Simulation summary

When ZnCdMg4O6 (space group P-3m1, #164) is calculated with HLE16 (remark: doubtful), the harmonic average of the effective mass of holes over crystal directions is 1.497 mₑ.
When Ga8P5Sb3 (space group Pm, #6) is calculated with ωB97X, the theoretical band gap is 4.7 eV.
When K2SnSTe2 (space group P3m1) is calculated with SG4, the theoretical band gap is 0.0 eV.
When GaKSi (space group P63/mmc, #194) is calculated with PET-MAD-S 1.6+D3(BJ) (machine-learned potential), the bulk modulus is 38 GPa.